We ran DD-PBE0 on HSE06 geometries on Li on Al's site next to S on N's site in wurtzite AlN [P63mc] (charge +2, spin 3/2, about C3v symmetry, nucleus: N with 4 Al at 1.85 to 1.90 Å, 2.95 Å from the atom with the most spin, mean of 6 alike) (remark: the ground state is unsure) and found that its ¹⁴N isotropic hyperfine coupling constant is 0.31 MHz, its ¹⁴N anisotropic hyperfine constant b (A∥ = a + 2b) is 0.42 MHz, its ¹⁴N nuclear quadrupole coupling constant is -0.08 MHz and its spin density integrated over the atom's Voronoi cell is 0.019 electrons.
When the reaction Ru(cymene)(chd)* → Ru(cyclo[CH2CHCHCHCHCH])(cymene)* + H* on Ru(10-15) precovered with 5.9 NH per nm² (1.69 nm² cell, chd: 1,3-cyclohexadiene, cymene: p-cymene) is calculated with optB88-vdW//rev-vdW-DF2 (remark: the same calculation in rev-vdW-DF2 missed its lab check on clean surfaces' barriers; the layer rearranges into a higher form than its reference, and a lower one may exist; the search may have missed a lower arrangement of the layer), the apparent activation barrier, referenced to the gas-phase reactant is -2.04 eV and the coverage-induced shift of the transition-state energy from its clean-surface value, both relative to the gas phase is 3.32 eV.
When Li-doped CdTe (F-43m, 4.5×10²⁰ cm⁻³, 3.12% of Cd sites substituted) (neutral dopant repeated periodically, cell clamped at the dopant-free r2SCAN+rVV10 lattice, SO coupling ignored) is calculated with r2SCAN (remark: not checked against measurements), the number of mobile holes per impurity atom is 1.
We ran r2SCAN on the (211) surface of CaO [Fm-3m] (15.6 Å slab, relaxed in the 1×1 cell, cut between atomic planes 0.98 Å apart, with Ca and O outermost on both sides, for the O atom 0.57 Å below the outermost atom) and found that its atomic displacement along the outward surface normal from the bulk-truncated position is -0.15 angstrom, its displacement parallel to the surface from the ideal bulk site is 0.01 angstrom, its Bader charge is -1.49 e and its minimum O-Ca distance is 2.1 angstrom.
When In–As oxidation by H2O2(aq) in InAs modeled as the In(OH)2(H2O)-AsH2 cluster (extra explicit H2O: 2, etchant: 1 mol/L, path: alternative to lowest found, mechanism: multistep oxidation) is calculated with PBE0-D3(BJ)/SMD//B3LYP-D4 (remark: this method missed its lab check; the metal has fewer neighbors than in many solids, so may react far more easily than its film; the metal may hold too few waters; ωB97M-V's barriers on metals are below measured ones), the ΔG‡ at 25 °C (maximum rise in G from the reactants or any prior minimum) is 105.0 kJ/mol.
When Cd on In's site in bixbyite In2O3 [Ia-3] (on the In site with 6 O neighbours at a mean 2.19 Å, net spin 2 μB at charge +1 and 1 μB at charge 0) is calculated with DD-r2SCAN (remark: the same atoms are lower as another defect; the carrier moves to other atoms on the way, and a lower barrier may exist; the host also self-traps holes; such barriers missed their lab check, and real ones can be far lower), the classical thermal barrier for hole capture from the 1D configuration-coordinate model, starting charge state 0 is 0.03 eV and the Marcus hole-capture barrier, q = 0 is 0.00 eV.
We ran r2SCAN on Cl trapped at a vacancy of Si in CoSi [P213] (Cl next to 7 Co and 3 Si, including the vacancy's formation, Cl taken from HCl with release of H2, removed Si referred to the pure element) (remark: not checked against measurements) and found that its E_sol (no ZPE) is 5.71 eV and its heat of solution with zero-point correction is 5.71 eV.
When adsorbed CHF3 on bare Cu(100) (molecularly adsorbed at 0.99 per nm²) is calculated with rev-vdW-DF2 (remark: the same calculation in r2SCAN+rVV10 missed its lab check), the adsorption energy (negative if bound) is -0.16 eV.
We ran rev-vdW-DF2 on Al(C2H5)(dmap) adsorbed on Al/Cu-terminated θ-CuAl2(101) (dmap: 1-dimethylamino-2-propoxide) (remark: this method missed its lab check) and found that its formation energy E_f with respect to solid aluminum and gaseous CH4, H2O, NH3 and H2 is 2.84 eV.
We ran optB86b-vdW on a bilayer of SnSSe (S-Sn-Se from the bottom) midway between AbC AbC and AbC BcA stacking (sites lettered from the bottom, anions in capitals) (remark: not checked against measurements) and found that its change in electrostatic potential from the bottom vacuum to the top vacuum is 581.5 mV.
We ran DD-r2SCAN on As on B's site next to As on B's site in cubic BAs [F-43m] (in its lowest form at each charge) (remark: the spin is unsure; the pair may not be bound; not checked against measurements) and found that its (+1/+2) defect level above the top of the valence band is 0.68 eV, its linear pressure coefficient of ε(+2/+1) − E_VBM is -8 meV/GPa and its shift per unit pressure of the (+2/+1) trap depth measured from the conduction band edge, EC − ET is 1 meV/GPa.
We ran TASK on O vacancy with added S near the amorphous Al2O3/amorphous SiO2 interface (a-Al2O3 side of interface 1, d = 0.6 Å) (remark: one site in one model; a metastable level in HSE06; the glass itself may hold the carrier; the same calculation in HSE06 missed its lab check) and found that its +1/0 trap level above the valence band edge of amorphous Al2O3 is 0.56 eV.